Task: estimate the HSE06 hybrid DFT result for a pair made of a W-for-In substitution and a missing Ga atom in ZnGaInO4 in P2/m, No. 10 (Ga and Zn ordered in rows, charge +1, spin 1/2, on the In site with 6 O at a mean 2.19 Å, about C1 symmetry, nucleus: Ga with 5 O at 1.81 to 2.15 Å, 2.15 Å from the atom with the most spin) (remark: not fully relaxed; the isotropic part lacks core polarization).
Answer: A_iso(⁶⁹Ga) -46.9 MHz and ⁶⁹Ga anisotropic hyperfine parameter b (A∥ = a + 2b) -0.80 MHz

Task: estimate the DD-PBE0 on HSE06 geometries result for a pair made of a P-for-N substitution and a missing N atom in wurtzite GaN (charge 0, spin 1/2, about Cs symmetry, nucleus: Ga with 4 N at 1.94 to 1.95 Å, 3.2 Å from the atom with the most spin, mean of 2 alike) (remark: the isotropic part lacks core polarization).
Answer: A_iso(⁶⁹Ga) 45.7 MHz and ⁶⁹Ga anisotropic hyperfine parameter b (A∥ = a + 2b) 2.20 MHz

Q: What does r2SCAN on HSE06 geometries give for a C-for-O substitution in β-Ga2O3 in C2/m, No. 12 (charge +3, spin 1/2, on the O site with 3 Ga at a mean 1.91 Å, about C1 symmetry, nucleus: Ga with 5 O at 1.88 to 2.04 Å, 2.48 Å from the atom with the most spin) (remark: this charge is never the stable one; the isotropic part lacks core polarization; in a test radical the isotropic part was over 25% off the all-electron value)?
A: The A_iso(⁶⁹Ga) is -30.3 MHz and the ⁶⁹Ga anisotropic hyperfine parameter b (A∥ = a + 2b) is 7.28 MHz.

Task: estimate the PBEsol on HSE06 geometries result for an As self-interstitial in zinc-blende GaAs in F-43m, No. 216 (charge 0, spin 1/2, about Cs symmetry, nucleus: Ga with 4 As at 2.44 to 2.46 Å, 5.6 Å from the atom with the most spin, mean of 2 alike) (remark: the isotropic part lacks core polarization).
Answer: A_iso(⁶⁹Ga) 35.2 MHz and ⁶⁹Ga anisotropic hyperfine parameter b (A∥ = a + 2b) 4.01 MHz